Compound & Theory & Remark & Base-10 logarithm of the per-site forward rate constant in s⁻¹ at 200 °C and unit coverages & Base-10 logarithm of the per-site forward rate constant in s⁻¹ at 300 °C and unit coverages & Base-10 logarithm of the per-site forward rate constant in s⁻¹ at 400 °C and unit coverages & log10(k_rev/s⁻¹) at 300 °C, per site at unit coverages \\
\hline
surface reaction Al(C2H5)3I* + TiI3* → Al(C2H5)2I* + Ti(C2H5)I3* on the Al-terminated γ-TiAl(110) surface & harmonic transition-state theory on r2SCAN+rVV10//rev-vdW-DF2 & the same calculation in rev-vdW-DF2 missed its lab check on barriers; the energy of spin polarization is rev-vdW-DF2's; the program warned about an electronic state; only an estimate, as no saddle converged; the slab's lower magnetic state isn't used & 7.2 & 7.8 & 8.2 & 3.7 \\